DFT results

crystal & system & functional & remark & out-of-plane polar cation-anion offset in cation plane 2 [Å] & out-of-plane polar cation-anion offset in cation plane 3 [Å] & out-of-plane polar cation-anion offset in cation plane 4 [Å] & out-of-plane polar cation-anion offset in cation plane 5 [Å] & out-of-plane polar cation-anion offset in cation plane 6 [Å] & out-of-plane polar cation-anion offset in cation plane 7 [Å] \\
\hline
polar Pca2_1 Hf$_{0.5}$Zr$_{0.5}$O$_2$(001) slab between the Ti faces of two TiN(111) electrodes shorted together & 8 cation planes thick, ordered alloy, rock-salt TiN strained to fit the film, single domain, polarization counted from cubic fluorite, with Ge in place of all the outermost cations at its top interface, polarized toward the top interface, planes counted from the interface that the polarization points away from & r2SCAN+rVV10 & not checked against measurements; an interface reacted & 0.30 & 0.31 & 0.32 & 0.32 & 0.32 & 0.34 \\